DFT results

the reaction Ir(cyclo[C(CH2)CHCHCHCH])(chd)* → Ir(chd)* + cyclo[C(CH2)CHCHCHCH]* on Ir(111), chd: 1,3-cyclohexadiene | rev-vdW-DF2 | Ir-C bond length in the transition state (breaking bond) 2.64 Å | magnitude of the imaginary vibrational wavenumber at the saddle point, slab kept rigid 185 1/cm | transition-state net Bader charge of the adsorbate 0.07 e | zero-point energy correction to the forward activation energy -0.06 eV